Task: estimate the rev-vdW-DF2 result for an adsorbed Zn monomer on ML 1T-PtSe2 (without surface reaction) (remark: the same calculation in r2SCAN+rVV10 missed its lab check).
Answer: E_bind vs. free atom (> 0 if bound) 0.19 eV

Task: estimate the DFT-PBEsol result for a single Bi adatom on Si(111):CH3 with every top Si atom bearing one CH3 (without surface reaction) (remark: the same calculation in r2SCAN+rVV10 missed its lab check).
Answer: E_bind vs. free atom (> 0 if bound) 0.05 eV